{"formula": "α-Al₂O₃", "case": "pair made of Zn substituting for Al and an interstitial Cu atom (Zn_{Al}–Cuᵢ), q = +1, S = 1/2, approximately C1 symmetry", "xc": "HSE06", "total spin-up minus spin-down population of the Al atoms [electrons]": 0.00, "total spin-up minus spin-down population of the Cu atoms [electrons]": 0.70, "total spin-up minus spin-down population of the O atoms [electrons]": 0.30, "total spin-up minus spin-down population of the Zn atoms [electrons]": 0.00}
{"formula": "wurtzite AlN", "sg": "P63mc", "case": "Zr on Al's site, charge 0, spin 1/2, about Cs symmetry", "xc": "DD-PBE0 on HSE06 geometries", "total spin-up minus spin-down population of the Al atoms [electrons]": 0.17, "total spin-up minus spin-down population of the N atoms [electrons]": 0.23, "total spin-up minus spin-down population of the Zr atoms [electrons]": 0.60}